1. excess carbon atom in a-Ta₂N, in one cell, at the highest saddle of the easiest endless path, with nearby atoms Ta 2.01, Ta 2.02, Ta 2.21, Ta 2.25, Ta 2.51 Å away: r2SCAN (remark: a learned potential made the glass; no mode is imaginary here, as the unstable one also moves the host) C vibrational frequency (frozen host, lowest of three modes) 48 cm^-1, C vibrational frequency (host atoms fixed, middle of three modes) 581 cm^-1, vibration frequency of the stiffest of the three carbon modes in a static host 911 cm^-1
2. wurtzite AlN with 8.33% Mg on the cation sublattice and 8.33% O on the anion sublattice, stress-free, one quasi-random Al44Mg4N44O4 cell, uniform polarization reversal through the layered hexagonal structure: r2SCAN spontaneous polarization Ps (half the switched charge along c) 128.5 μC/cm2
3. fluorite CeO₂, Zn on the Ce site (Zn_Ce): DD-RSH-CAM emission FWHM at 300 K for electron capture in charge state +1 0.87 eV
4. gas-phase dissociative electron attachment e⁻ + SnH3(iPr) → SnH3 + iPr⁻: r2SCAN-D4//ωB97X-D3(BJ) (remark: not checked against measurements) Eth (thermochemical, 0 K) 2.69 eV
5. gas-phase reaction HCl + Si(NH2)4 → NH3 + SiCl(NH2)3, second reactant: a molecular model of an amino group; surface modeled: silicon nitride: transition-state theory with Eckart tunneling on ωB97M-V//ωB97X-D3(BJ) (remark: not checked against measurements; overstated, as the saddle lies below the reactants) log10 k at 100 °C (high-pressure limit, k in cm³ molecule⁻¹ s⁻¹) -11.2, log10 k at 200 °C (high-pressure limit, k in cm³ molecule⁻¹ s⁻¹) -11.6, log10 k at 300 °C (high-pressure limit, k in cm³ molecule⁻¹ s⁻¹) -11.8, log10 k at 400 °C (high-pressure limit, k in cm³ molecule⁻¹ s⁻¹) -12.0
6. gas-phase formation of Ti(CH₃)₂Cl₂ and Al(CH₃)₂Cl from Ti(CH₃)Cl₃ and Al(CH₃)₃ via ligand exchange: PW6B95-D3(BJ)//ωB97X-D3(BJ) (remark: not checked against measurements) 298 K reaction enthalpy 3.8 kJ mol⁻¹
7. amorphous indium-zinc oxide (1:3 In:Zn), O atom (bonded to 1 In and 3 Zn; 3.44 Å from the defect) at an O vacancy holding one H (charge +1; as H on metal; the missing O was bonded to 1 In and 3 Zn; nearest metals Zn at 1.9 Å, Zn at 2.0 Å, In at 2.3 Å, Zn at 2.4 Å and Zn at 3.1 Å): r2SCAN (remark: such values missed their lab check; a learned potential made the glass) ¹⁷O quadrupolar coupling constant C_Q 1.47 MHz, electric-field-gradient (EFG) asymmetry η 0.56
8. amorphous phase of In-Ga-Zn-O with 3:2:1 cation stoichiometry, O atom (bonded to 3 In and 1 Zn; 3.03 Å from the defect) at an O vacancy holding one H (charge -1; as H on metal; the missing O was bonded to 2 In and 2 Ga; nearest metals In at 2.0 Å, In at 2.3 Å, Ga at 2.3 Å, Ga at 2.3 Å and In at 2.9 Å): LAK on r2SCAN geometries (remark: such values missed their lab check; a learned potential made the glass; it may ionize in a larger cell; metals trap two of the electrons, and in HSE06 such forms are almost never as stable as charge +1) ¹⁷O quadrupolar coupling constant C_Q -1.76 MHz
9. MoIr3 in P63/mmc: RPBE + Boltzmann transport (remark: the same calculation in r2SCAN missed its lab check) phonon-limited electrical resistivity along a at 673 K 37.8 μΩ cm, phonon-limited electrical resistivity along c at 673 K 36.4 μΩ cm, phonon-limited electrical resistivity at 673 K, averaged over directions 37.3 μΩ cm
10. InP, W interstitial (Wᵢ): HSE06 (remark: a lower state may be missing; spin-orbit coupling matters here, and is left out; less sure for a partly filled d or f shell; a charge may not be stable; this method missed its lab check) transition level ε(+4/+3) measured from the VBM 0.19 eV, transition level ε(+4/+3) measured down from the CBM 1.23 eV, transition level ε(+3/+2) measured from the VBM 0.41 eV, transition level ε(+3/+2) measured down from the CBM 1.01 eV
11. amorphous InGaZnO4 of low density (4.75 g/cm³), O atom (bonded to 2 Ga and 1 Zn at 1.81 to 1.96 Å) (the lower in coupling of 2 such), defect-free, quenched sample 5: HSE06 on r2SCAN geometries (remark: such values missed their lab check; a learned potential made the glass; the sign means little, as η is near 1) ¹⁷O quadrupolar coupling constant C_Q 5.15 MHz
12. MgNi₂P in No. 62, r2SCAN structure, axes c < b < a: PBEsol ballistic conductance per unit area across the (001) plane 0.340 ×10¹⁵ S/m², ballistic conductance per unit area across the (100) plane 0.225 ×10¹⁵ S/m², ballistic conductance per unit area across the (010) plane 0.332 ×10¹⁵ S/m², ballistic conductance per unit area across the (110) plane 0.278 ×10¹⁵ S/m², ballistic conductance per unit area across the (101) plane 0.323 ×10¹⁵ S/m², ballistic conductance per unit area across the (011) plane 0.352 ×10¹⁵ S/m²
13. the gas-phase reaction GeCl3I → GeCl2I + Cl: PBE0-D3(BJ) bond dissociation enthalpy (BDE) at 298 K 350.6 kJ mol⁻¹, ΔS of reaction at T = 298 K and p = 1 bar 151 J/(mol K)
14. amorphous phase of In-Ga-Zn-O with 1:3:2 cation stoichiometry, O atom (neighbours Ga at 1.84 Å (which has 4 O), Ga at 1.88 Å (5 O), In at 2.15 Å (6 O)), defect-free, quenched sample 3, 1 eV broadening, energy scale calibrated to ZnO's measured peak: r2SCAN with half a core hole (remark: such values missed their lab check; a learned potential made the glass) X-ray absorption onset E_onset at the O K edge (0.25 Mb criterion) 532.38 eV, centre of gravity of the oxygen K-edge X-ray absorption spectrum over 528–548 eV 539.13 eV, oxygen K-edge absorption peak energy (1st of 2 peaks) 534.1 eV, O K-edge XAS peak position (peak 2 of 2) 538.4 eV
15. As-doped Ge (Fd-3m, 2.0×10²⁰ cm⁻³, 0.463 at.% substitutional As), periodic array of neutral dopants, at the undoped r2SCAN lattice, no spin-orbit coupling, conduction band edge taken at L: LAK on r2SCAN geometries (remark: the same calculation in HSE06 missed its lab check) computed ΔEg on doping (host-like band edges) -0.020 eV
16. the aqueous cleavage of the Ge-Si bond of GeH(OH)2-SiH3 (a cluster model of SiGe) by HF2⁻, 3 further explicit waters, etchant at 1 mol/L, an alternative to the lowest path found, associative path: LC-ωPBE-D3(BJ)/SMD//B3LYP-D4 (remark: this method missed its lab check; ωB97M-V's barriers for Ge and SiGe are far above those from measured etch rates) largest free energy barrier at 25 °C measured from the reactants or any preceding minimum 161.0 kJ mol⁻¹